diantimony tritelluride, free-standing 2D crystal by PBE -> calculated band gap 0.7 eV
hcp Cu (space group P63/mmc), (0001) surface, 8.4 Å film by PW91 -> calculated band gap 0.0 eV; vs measured: bulk Cu (phase not stated): band gap = 0 eV (a metal, no gap)